Calculated properties

Formula, System, Functional, Remark, Result
a-InGaZnO4 (cooling rate 270 K/ps), "Ga atom (neighbours O at 1.81, 1.87 and 1.92 Å; H at 1.62 Å; nearest metal Zn at 2.68 Å; 1.62 Å from the defect) at an O vacancy holding one H (charge -1; as H on metal; the missing O was bonded to 1 In, 1 Ga and 2 Zn; nearest metals Zn at 1.7 Å, Zn at 1.8 Å, Ga at 1.8 Å, In at 2.6 Å and Zn at 3.3 Å)", r2SCAN, "such values missed their lab check; a learned potential made the glass; it may ionize in a larger cell; metals trap two of the electrons, and in HSE06 such forms are almost never as stable as charge +1", ⁷¹Ga NMR quadrupolar coupling parameter C_Q 19.8 MHz; EFG asymmetry parameter η 0.74
a-Ga2O3, "Ga atom (bonded to 4 O at 1.78 to 1.87 Å), defect-free, quenched sample 4", LAK on r2SCAN geometries, such values missed their lab check; a learned potential made the glass, ⁷¹Ga NMR quadrupolar coupling parameter C_Q -19.0 MHz